Simulation summary

Crystal; Space group; System; Functional; Remark; Result
aluminum arsenide; F4̄3m, no. 216; substitutional Mg on the Al site at the (111) intrinsic stacking fault, charge state -1; PBEsol on r2SCAN geometries; not checked against measurements; "dopant segregation energy at the site closest to the fault plane, taken from the side of the polar fault with the lower dopant energy, negative values meaning segregation is favored -0.007 eV; dopant segregation energy at the most favorable site near the fault, taken from the side of the polar fault with the lower dopant energy, negative values meaning segregation is favored -0.016 eV"
one Au adatom on H/Si(100)-(2×1) with H–Si–Si–H dimers; -; -; rev-vdW-DF2; "the same calculation in r2SCAN+rVV10 missed its lab check on barriers; it has partly or wholly broken a bond of the surface"; hopping barrier in the direction with the second-lowest diffusion barrier 1.133 eV
MoF5 adsorbed on Si-terminated tetragonal MoSi2(112) precovered with 16.9 Si per nm²; -; 1.24 nm² cell; optB88-vdW//rev-vdW-DF2; "the same calculation in rev-vdW-DF2 missed its lab check on clean surfaces; the surface itself rearranges; the layer rearranges into a lower form than its reference; an adsorbed state may be short-lived; a ligand has nearly left the adsorbed molecule; the layer has a lower arrangement that the search missed"; "adsorption energy (negative values indicate binding) -2.05 eV; shift in adsorption energy vs. the clean surface (positive if weaker) 0.82 eV"
clean Ru(0001) vs. amorphous Al₂O₃ with 7.2 OH/nm²; -; "initial uptake of bis(ethylcyclopentadienyl)ruthenium after the inhibitor acetic acid (100 Pa; a full layer wherever it stays), p_precursor = 10 Pa"; transition-state theory on optB88-vdW//r2SCAN+rVV10 (no better than guessing on published processes); "r2SCAN+rVV10 missed its lab check on sticking probabilities; first steps on ideal surfaces, not a film's selectivity; one patch of a glass that a learned potential made; the slab has a lower form; this approach missed its lab check on selectivity; uptake on Al2O3 may be too low; uptake on Ru(0001) is rough"; "base-10 logarithm of the uptake rate on Ru(0001) relative to Al₂O₃ at 150 °C 13.6; base-10 logarithm of the uptake rate on Ru(0001) relative to Al₂O₃ at 250 °C 11.2; base-10 logarithm of the uptake rate on Ru(0001) relative to Al₂O₃ at 350 °C 9.6"
monoclinic hafnium oxide; -; iron hopping between interstitial positions, path: the lowest for long-range travel within one plane, charge 0; DFT (r2SCAN); "the supercell may bias an open shell's anisotropy; not checked against measurements"; "migration barrier at a hydrostatic volumetric strain of -1.5% 2.480 eV; migration barrier at a hydrostatic volumetric strain of +1.5% 2.232 eV; diffusion barrier at -2% equibiaxial strain in the (001) plane 2.682 eV; activation energy for migration with uniaxial stress along [100] giving -1% strain 2.377 eV; activation energy for migration with uniaxial stress along [100] giving +1% strain 2.336 eV"
interstitial hydrogen in amorphous indium gallium zinc oxide (In:Ga:Zn = 3:2:1); -; mean over O sites whose first shell is 2 In + 2 Zn; DFT (r2SCAN); "a learned potential made the glass; not checked against measurements"; energy relative to the average O site, charge +1 -0.05 eV
S on the Mo site at the coincidence interface between tetragonal MoSi₂(110) and N-terminated TiN(111); -; 1 solute per 0.71 nm², 4:9 surface unit cell match, twist angle 0.1°, TiN strain 0.9% and 0.6%; RPBE; "not checked against measurements; an idealized interface, with no sites tried inside the TiN; the solute relaxes over 1 Å off that site"; E_seg at the most stable segregation site, relative to a substitutional site in bulk MoSi₂ (negative if bound) -4.54 eV
reaction Rh(acac)3(g) + 57/4 O2(g) → Rh(s) + 9 CO2(g) + 6 CO(g) + 21/2 H2O(g); -; acac: acetylacetonate; ωB97M-V with measured sublimation enthalpies; this method missed its lab check; ΔH_rxn(298 K) -57.26 eV